We ran r²SCAN on the Mg-N pair (Mg on Mo's site and interstitial N) in Mo [No. 229] (cell with 108 lattice sites, defect–defect distance 2.25 Å, 4 bridging host atoms, N 5-fold coordinated to Mo) and found that its nearest N–Mo separation is 1.93 angstrom.

We ran HSE06 on r²SCAN geometries on an O atom (bonded to 2 In and 2 Zn; 2.92 Å from the defect) at an O vacancy holding two H (charge +2; as one H on metal and a hydroxyl; the missing O was bonded to 3 In and 1 Zn; nearest metals In at 2.2 Å, In at 2.4 Å, Zn at 2.5 Å, In at 3.1 Å and In at 3.2 Å) in amorphous In-Ga-Zn-O (In:Ga:Zn = 1:3:6) (remark: such values missed their lab check; a learned potential made the glass) and found that its ¹⁷O quadrupolar coupling constant C_Q is -2.79 MHz.